Calculated properties

crystal & symmetry & system & functional & remark & result \\
\hline
delta′-dititanium nitride & - & Mo_Ti, 1/20 substitution & r²SCAN & - & electronic density of states near the Fermi level (within about 0.4 eV) 0.487 states/eV per atom \\
cubic intermetallic Ti3Pt & #223 & Au_Pt, 1/8 substitution & r2SCAN-L & - & electronic density of states near the Fermi level (within about 0.4 eV) 1.230 states/eV per atom \\
tetragonal intermetallic Y2AgSn & #123 & - & HISS & - & electronic density of states near the Fermi level (within about 0.4 eV) 0.581 states/eV per atom; Hill-averaged shear modulus GH 33.59 GPa; Young's modulus (Voigt–Reuss–Hill average) 86.56 GPa; elastic constant C11 109.7 GPa; elastic constant C12 38.48 GPa; elastic constant C13 55.24 GPa \\
orthorhombic nickel bismuth oxide (NiBi2O6) & #58 & v_Ni^0, cell size N_atoms = 36 & GGA-PBEsol & - & electronic density of states near the Fermi level (within about 0.4 eV) 0.262 states/eV per atom \\
tetragonal Cl5Cs2FIr & #107 & v_Cl^0 (site 2 of 2), cell size N_atoms = 36 & vdW-DF-cx & - & electronic density of states near the Fermi level (within about 0.4 eV) 0.666 states/eV per atom; spin polarisation of the electronic states near the Fermi level -27.69 %; total spin moment per cell 2.997 Bohr magnetons; maximum local spin moment 0.537 Bohr magnetons \\
MnCoGa2 & I4/mmm & - & r²SCAN & doubtful: it relaxed to a cell whose proportions differ from the given one's by over 8% & electronic density of states near the Fermi level (within about 0.4 eV) 0.388 states/eV per atom; maximum local spin moment 3.567 Bohr magnetons \\
tetragonal intermetallic Nb2IrRh & #123 & Ni_Rh, with 12.5% nickel & GGA-PBEsol & - & electronic density of states near the Fermi level (within about 0.4 eV) 0.807 states/eV per atom \\
orthorhombic intermetallic AuAg3 & #62 & Ga_Au, 1/8 substitution & r²SCAN & - & electronic density of states near the Fermi level (within about 0.4 eV) 0.259 states/eV per atom \\
triclinic intermetallic SrCa3Rh & #2 & v_Rh^0, cell size N_atoms = 30 & BEEF-vdW & - & electronic density of states near the Fermi level (within about 0.4 eV) 0.809 states/eV per atom \\
rhombohedral intermetallic Ca2Rh3Zn & #166 & Rh_Zn^0, cell size N_atoms = 24 & HSE & - & electronic density of states near the Fermi level (within about 0.4 eV) 0.421 states/eV per atom \\
SrNiSn2Ge & I4mm & neutral Ni-on-Ge antisite, 25-atom cell & BEEF-vdW & - & electronic density of states near the Fermi level (within about 0.4 eV) 0.433 states/eV per atom \\
Mg4La2IrCu & Amm2 & - & r2SCAN+D3(BJ) & - & electronic density of states near the Fermi level (within about 0.4 eV) 0.559 states/eV per atom \\
orthorhombic intermetallic Mg2Pt5Au & #55 & Mg_Pt^0 (site 2 of 3), cell size N_atoms = 32 & r²SCAN & - & electronic density of states near the Fermi level (within about 0.4 eV) 0.639 states/eV per atom \\
CrWN2 & Cm & Fe substituting for Cr, 1 in 8 & GGA-PBEsol & - & electronic density of states near the Fermi level (within about 0.4 eV) 0.473 states/eV per atom; total spin moment per cell 0.043 Bohr magnetons; maximum local spin moment 2.479 Bohr magnetons \\
rhombohedral platinum telluride (Pt2Te3) & #166 & - & GGA-PBEsol & - & electronic density of states near the Fermi level (within about 0.4 eV) 0.317 states/eV per atom \\
cubic intermetallic W6IrAl & #200 & - & GGA-PBEsol & - & electronic density of states near the Fermi level (within about 0.4 eV) 0.757 states/eV per atom \\